Calculated properties

[dielectric-dependent PBE0] amorphous Al1O1.29N0.14 on monolayer WSe2 (remark: a learned potential made the glass; this method failed its lab check): calculated insulator gap = 6.479 eV
[dielectric-dependent PBE0] amorphous AlGaO3 on GaN (remark: a learned potential made the glass): calculated insulator gap = 5.827 eV
[dielectric-dependent PBE0] 4H-SiC with an a-Si2Ta2O9 overlayer (remark: a learned potential made the glass): calculated insulator gap = 6.757 eV
[dielectric-dependent PBE0] SiGe3 with an a-Ba0.6Y0.4O1.2 overlayer (remark: a learned potential made the glass; this method failed its lab check): calculated insulator gap = 4.424 eV
[dielectric-dependent PBE0] amorphous In0.8La0.2O1.5 on 4H-SiC (remark: a learned potential made the glass): calculated insulator gap = 3.179 eV
[dielectric-dependent PBE0] Si with an a-ErLaO3 overlayer (remark: a learned potential made the glass; this method failed its lab check; 4f levels left out): calculated insulator gap = 5.273 eV
[dielectric-dependent PBE0] amorphous MgO on InGaSb2 (remark: a learned potential made the glass; this method failed its lab check): calculated insulator gap = 5.660 eV
[dielectric-dependent PBE0] ML MoS2 with an a-AlO0.6N0.6 overlayer (remark: a learned potential made the glass; this method failed its lab check): calculated insulator gap = 4.697 eV
[dielectric-dependent PBE0] amorphous Hf0.8Sr0.2O1.8 on 4H-SiC (remark: a learned potential made the glass): calculated insulator gap = 6.337 eV
[dielectric-dependent PBE0] amorphous Al0.7Ga0.3O1.09N0.27 on InAs (remark: a learned potential made the glass; this method failed its lab check): calculated insulator gap = 4.930 eV
[dielectric-dependent PBE0] GaAs with an a-Ga0.9Ti0.1O1.13N0.28 overlayer (remark: a learned potential made the glass; this method failed its lab check): calculated insulator gap = 3.961 eV
[dielectric-dependent PBE0] GaN with an a-Nd0.6B0.4O1.09N0.27 overlayer (remark: a learned potential made the glass; 4f levels left out): calculated insulator gap = 5.191 eV
[dielectric-dependent PBE0] 4H-SiC with an a-Sc0.6B0.4O1.5 overlayer (remark: a learned potential made the glass): calculated insulator gap = 6.997 eV
[dielectric-dependent PBE0] ML MoS2 with an a-PO2.14N0.24 overlayer (remark: a learned potential made the glass; this method failed its lab check): calculated insulator gap = 8.677 eV
[dielectric-dependent PBE0] GaN with an a-B0.6Si0.4O1.7 overlayer (remark: a learned potential made the glass): calculated insulator gap = 10.489 eV
[dielectric-dependent PBE0] GaP with an a-TiO2 overlayer (remark: a learned potential made the glass; this method failed its lab check): calculated insulator gap = 4.660 eV
[dielectric-dependent PBE0] SiGe with an a-Ti0.6Y0.4O1.8 overlayer (remark: a learned potential made the glass; this method failed its lab check): calculated insulator gap = 5.085 eV
[dielectric-dependent PBE0] GaN with an a-Ca0.9Si0.1O1.1 overlayer (remark: a learned potential made the glass): calculated insulator gap = 5.271 eV
[dielectric-dependent PBE0] GaN with an a-Al0.9Ca0.1O1.45 overlayer (remark: a learned potential made the glass): calculated insulator gap = 7.079 eV
[dielectric-dependent PBE0] Si with an a-In0.9P0.1O1.6 overlayer (remark: a learned potential made the glass; this method failed its lab check): calculated insulator gap = 2.995 eV
[dielectric-dependent PBE0] Ge with an a-Zr0.8Hf0.2O1.22N0.52 overlayer (remark: a learned potential made the glass; this method failed its lab check): calculated insulator gap = 3.989 eV
[dielectric-dependent PBE0] InGaAs2 with an a-Y0.9Al0.1O1.5 overlayer (remark: a learned potential made the glass; this method failed its lab check): calculated insulator gap = 5.844 eV
[dielectric-dependent PBE0] ML WSe2 with an a-Al0.7Ga0.3O1.5 overlayer (remark: a learned potential made the glass; this method failed its lab check): calculated insulator gap = 6.208 eV
[dielectric-dependent PBE0] 4H-SiC with an a-B0.6Nb0.4O1.9 overlayer (remark: a learned potential made the glass): calculated insulator gap = 6.251 eV
[dielectric-dependent PBE0] amorphous Ga2Zr2O7 on 4H-SiC (remark: a learned potential made the glass): calculated insulator gap = 5.647 eV
[dielectric-dependent PBE0] Si with an a-BO1.29N0.14 overlayer (remark: a learned potential made the glass; this method failed its lab check): calculated insulator gap = 9.322 eV
[dielectric-dependent PBE0] 4H-SiC with an a-B0.5Sc0.5O1.29N0.14 overlayer (remark: a learned potential made the glass): calculated insulator gap = 6.598 eV
[dielectric-dependent PBE0] Si with an a-P0.6Si0.4O1.67N0.42 overlayer (remark: a learned potential made the glass; this method failed its lab check): calculated insulator gap = 8.110 eV
[dielectric-dependent PBE0] amorphous Ta0.6P0.4O2.5 on GaN (remark: a learned potential made the glass): calculated insulator gap = 6.305 eV
[dielectric-dependent PBE0] InSb with an a-Al0.9Si0.1O1.55 overlayer (remark: a learned potential made the glass; this method failed its lab check): calculated insulator gap = 7.501 eV
[dielectric-dependent PBE0] Ge with an a-BO0.33N0.78 overlayer (remark: a learned potential made the glass; this method failed its lab check): calculated insulator gap = 6.172 eV
[dielectric-dependent PBE0] ML WSe2 with an a-Hf0.6Si0.4O1.22N0.52 overlayer (remark: a learned potential made the glass; this method failed its lab check): calculated insulator gap = 5.155 eV